When AuInSn in Amm2 is calculated with r2SCAN, the electronic density of states near the Fermi level (within about 0.4 eV) is 0.354 states/eV per atom. We ran PBEsol on the hexagonal close-packed palladium (10-10) surface (9.4 Å thin film) and found that its electronic density of states near the Fermi level (within about 0.4 eV) is 1.476 states/eV per atom. We ran rev-vdW-DF2 on MoSiC2 in P3m1 and found that its electronic density of states near the Fermi level (within about 0.4 eV) is 0.403 states/eV per atom. When neutral interstitial Fe (Feᵢ) in KFe₂S₃ in Cmcm (24-atom host supercell) is calculated with PBEsol (remark: doubtful), the electronic density of states near the Fermi level (within about 0.4 eV) is 0.655 states/eV per atom, the spin polarization around the Fermi energy is -14.79 %, the net spin magnetization integrated over the cell is 2.66 μB and the maximum spin magnetic moment on a single atom is 1.612 μB. When Ag₃Cd in P6₃/mmc is calculated with r²SCAN+D3(BJ) (remark: doubtful), the electronic density of states near the Fermi level (within about 0.4 eV) is 0.340 states/eV per atom. When Mo on the Ti site (Mo(Ti)) (3-fold site) in titanium aluminum carbide 312 MAX phase (x_Mo = 5.56%) is calculated with PBEsol (remark: doubtful: the average over energy may be far from the value at the Fermi level itself, and can even change the other way), the electronic density of states near the Fermi level (within about 0.4 eV) is 0.327 states/eV per atom. We ran PBE on neutral N in an interstitial position (Nᵢ) in Cr3Si-type Zr₃Hg (32-atom host supercell) and found that its electronic density of states near the Fermi level (within about 0.4 eV) is 0.801 states/eV per atom. When Bi substituting for Nb (next to 2 S and 4 Se) in NbSSe in Pm (25% Bi) is calculated with LDA, the electronic density of states near the Fermi level (within about 0.4 eV) is 0.496 states/eV per atom. When Pt on the Rh site (Pt(Rh)) in C15 CaRh₂ (substitution level 1/16) is calculated with r²SCAN+rVV10, the electronic density of states near the Fermi level (within about 0.4 eV) is 0.847 states/eV per atom. When Sc on the Ta site (Sc(Ta)) (8-fold site) in hexagonal pentatantalum trisilicide (substitution level 1/20) is calculated with PBEsol, the electronic density of states near the Fermi level (within about 0.4 eV) is 0.663 states/eV per atom. When C15 ScIr₂ in Fd-3m is calculated with LAK, the electronic density of states near the Fermi level (within about 0.4 eV) is 0.686 states/eV per atom. We ran r2SCAN on HfZr₂N₃ in Pmmn and found that its electronic density of states near the Fermi level (within about 0.4 eV) is 0.309 states/eV per atom. When a neutral Nb-on-Ti antisite in TiNbAlC in P-3m1 (32-atom cell) is calculated with PBE, the electronic density of states near the Fermi level (within about 0.4 eV) is 0.341 states/eV per atom. When neutral interstitial Fe (Feᵢ) in ferrous iodide in P-3m1 (24-atom host supercell) is calculated with rev-vdW-DF2, the electronic density of states near the Fermi level (within about 0.4 eV) is 0.904 states/eV per atom, the spin polarization around the Fermi energy is -28.29 %, the net spin magnetization integrated over the cell is 5.249 μB and the maximum spin magnetic moment on a single atom is 3.302 μB. When a neutral Sb vacancy (site 2 of 3) in BiSb3Te6 in Cm (30-atom cell) is calculated with PBE+D4, the electronic density of states near the Fermi level (within about 0.4 eV) is 0.309 states/eV per atom. We ran PBE+D3(BJ) on Si7C4Ge3 in R3m and found that its electronic density of states near the Fermi level (within about 0.4 eV) is 0.230 states/eV per atom. When Sn₄Si₃Ge₅ in Cm is calculated with r2SCAN, the electronic density of states near the Fermi level (within about 0.4 eV) is 0.042 states/eV per atom. When a neutral W-on-Nb antisite in W2Nb2AsP3 in Fmm2 (24-atom cell) is calculated with PBEsol, the electronic density of states near the Fermi level (within about 0.4 eV) is 0.413 states/eV per atom. When ZrNbO₄ in P-4m2 is calculated with LDA (remark: doubtful), the electronic density of states near the Fermi level (within about 0.4 eV) is 0.488 states/eV per atom. When Li₆SiWS₈ in P-42m is calculated with PBE (remark: doubtful: the average over energy may be far from the value at the Fermi level itself, and can even change the other way), the electronic density of states near the Fermi level (within about 0.4 eV) is 0.467 states/eV per atom. When InC in Fm-3m is calculated with PBEsol, the electronic density of states near the Fermi level (within about 0.4 eV) is 0.501 states/eV per atom. We ran r2SCAN on Co substituting for Cu in NiAs-type SnCu in P63/mmc (1 in 16) and found that its electronic density of states near the Fermi level (within about 0.4 eV) is 0.301 states/eV per atom. We ran RPBE on O substituting for N (site 1 of 2) in Zr2TiN3 in Immm (6.67% O) and found that its electronic density of states near the Fermi level (within about 0.4 eV) is 0.389 states/eV per atom. We ran LDA on niobium phosphide in P-6m2 (+1.5% biaxial strain in the (0001) plane) and found that its electronic density of states near the Fermi level (within about 0.4 eV) is 0.342 states/eV per atom. When Ga on the Si site (Ga(Si)) in WSiC₂ in R3m (substitution level 1/7) is calculated with PBEsol, the electronic density of states near the Fermi level (within about 0.4 eV) is 0.373 states/eV per atom. We ran PBEsol on Li6PtPb2 in P-62m (remark: doubtful) and found that its electronic density of states near the Fermi level (within about 0.4 eV) is 0.256 states/eV per atom. We ran PBEsol on B on the C site (B(C)) (next to 6 Ta) in ZrTa₂C₃ in P-3m1 (x_B = 16.7%) and found that its electronic density of states near the Fermi level (within about 0.4 eV) is 0.276 states/eV per atom. We ran r2SCAN on CSi₅ in Amm2 and found that its electronic density of states near the Fermi level (within about 0.4 eV) is 0.075 states/eV per atom. We ran rev-vdW-DF2 on TiSnSe₄ in Pmn2₁ and found that its electronic density of states near the Fermi level (within about 0.4 eV) is 0.402 states/eV per atom. We ran PBEsol on Lu₂Zn₁₇ in R-3m and found that its electronic density of states near the Fermi level (within about 0.4 eV) is 0.228 states/eV per atom. We ran PBE on a neutral Ti-on-vanadium antisite defect (Ti(V)) (6-fold site) in TiV₃O₈ in Cm (36-atom host supercell) and found that its electronic density of states near the Fermi level (within about 0.4 eV) is 0.371 states/eV per atom, its spin polarization around the Fermi energy is 87.19 %, its net spin magnetization integrated over the cell is 8 μB and its maximum spin magnetic moment on a single atom is 0.984 μB. We ran rVV10 on a neutral W-site vacancy (V(W)) (site 2 of 2) in NbW₃Se₈ in P-6m2 (36-atom host supercell) and found that its electronic density of states near the Fermi level (within about 0.4 eV) is 0.505 states/eV per atom.